DFT results

Compound, Symmetry, Functional, Result
IrCo₂GeSi₂, P4mm, HSE06, formation energy -0.10 eV atom⁻¹
AuAgZn₂, Fm3̄m, HSE06, calculated bandgap energy 0.00 eV
Mg₄SnZnO₆, P3̄m1, HSE06, threshold energy for strong absorption (10 per micrometer) 1.442 eV; power reflection coefficient at 589 nm 19.64 %; real part of the complex refractive index at 589 nm 1.458; k (589 nm) 1.102; real part of the complex refractive index at 193 nm 1.994; k (193 nm) 0.574
W₂V₂CN₃, Pm, HISS, calculated bandgap energy 0.00 eV